We ran HSE06@PBE on gallium(II) chloride in Pnna, orthorhombic (ε_biax = -1.5% in the (001) plane) and found that its theoretical smallest direct gap is 4.488 eV.
We ran rev-vdW-DF2 on Ge₃Mg₅O₈ in Cm, monoclinic (under 1 GPa pressure) and found that its theoretical smallest direct gap is 1.801 eV.
When GeSi11 in P-4m2 (+1.2% biaxial strain in the (001) plane) is calculated with HSEsol, the theoretical smallest direct gap is 0.985 eV.
We ran PBE+D3 on NaCl-type cesium fluoride and found that its theoretical smallest direct gap is 5.523 eV.